| crystal | symmetry | system | functional | result |
|---|---|---|---|---|
| Ag2PdO2 | Immm | on the r2SCAN structure | LC-ωPBE | calculated least direct gap 7.16 eV |
| hexagonal perovskite Ba₅Nb₄O₁₅ | - | - | RPBE | electronic permittivity 4.89 |
| LiZnP | F-43m | - | vdW-DF2 | energy of formation -0.62 eV/atom |
| alpha-lithium nitride | - | on the r2SCAN structure | DD-RSH-CAM | calculated least direct gap 2.92 eV |